{"formula": "EuHCl", "sg": "#129", "xc": "r2SCAN", "depth of the other spin channel's band edge below the valence band maximum [eV]": 3.46, "conduction band edge splitting ΔEc between spin channels [eV]": 0.46}
{"formula": "EuPS3", "sg": "#14", "xc": "r2SCAN", "depth of the other spin channel's band edge below the valence band maximum [eV]": 2.50, "conduction band edge splitting ΔEc between spin channels [eV]": 0.11}
{"formula": "C8H2Cu2N12O", "sg": "C2/c", "xc": "r2SCAN+rVV10", "depth of the other spin channel's band edge below the valence band maximum [eV]": 0.41, "conduction band edge splitting ΔEc between spin channels [eV]": 3.22}
{"formula": "MgPtNpO6", "sg": "P-31c", "xc": "r2SCAN", "depth of the other spin channel's band edge below the valence band maximum [eV]": 0.06, "conduction band edge splitting ΔEc between spin channels [eV]": 0.09}
{"formula": "Na2EuF6", "sg": "#38", "xc": "r2SCAN", "depth of the other spin channel's band edge below the valence band maximum [eV]": 0.19, "conduction band edge splitting ΔEc between spin channels [eV]": 3.99}
{"formula": "RbCr3Te5", "sg": "#12", "xc": "r2SCAN+rVV10", "depth of the other spin channel's band edge below the valence band maximum [eV]": 0.04, "conduction band edge splitting ΔEc between spin channels [eV]": 0.07}
{"formula": "C4H4N2O10V4Zn", "sg": "#63", "xc": "r2SCAN+rVV10", "depth of the other spin channel's band edge below the valence band maximum [eV]": 2.01, "conduction band edge splitting ΔEc between spin channels [eV]": 0.20}
{"formula": "CaNiTi2O6", "sg": "#15", "xc": "r2SCAN+U", "depth of the other spin channel's band edge below the valence band maximum [eV]": 0.41, "conduction band edge splitting ΔEc between spin channels [eV]": 0.02}
{"formula": "Sr3LaCr2Mo2O12", "sg": "#6", "xc": "r2SCAN+U", "depth of the other spin channel's band edge below the valence band maximum [eV]": 0.80, "conduction band edge splitting ΔEc between spin channels [eV]": 0.95}
{"formula": "Ac2NiNpO8", "sg": "#2", "xc": "r2SCAN+U", "depth of the other spin channel's band edge below the valence band maximum [eV]": 0.10, "conduction band edge splitting ΔEc between spin channels [eV]": 0.01}
{"formula": "Rb2AgNp3S8", "sg": "#1", "xc": "r2SCAN+rVV10", "depth of the other spin channel's band edge below the valence band maximum [eV]": 0.24, "conduction band edge splitting ΔEc between spin channels [eV]": 1.03}
{"formula": "KCuPuBr5", "sg": "C2/c", "xc": "r2SCAN+U", "depth of the other spin channel's band edge below the valence band maximum [eV]": 0.07, "conduction band edge splitting ΔEc between spin channels [eV]": 1.77}
{"formula": "RbEuP4O12", "sg": "#14", "xc": "r2SCAN", "depth of the other spin channel's band edge below the valence band maximum [eV]": 0.20, "conduction band edge splitting ΔEc between spin channels [eV]": 3.79}
{"formula": "Rb2CdPu3O12", "sg": "#2", "xc": "r2SCAN+U", "depth of the other spin channel's band edge below the valence band maximum [eV]": 0.45, "conduction band edge splitting ΔEc between spin channels [eV]": 0.15}
{"formula": "C16H28CuN2O10S4", "sg": "P-1", "xc": "r2SCAN+rVV10", "depth of the other spin channel's band edge below the valence band maximum [eV]": 1.53, "conduction band edge splitting ΔEc between spin channels [eV]": 0.00}
{"formula": "Rb2KMnO4", "sg": "#44", "xc": "r2SCAN+U", "depth of the other spin channel's band edge below the valence band maximum [eV]": 1.20, "conduction band edge splitting ΔEc between spin channels [eV]": 0.27}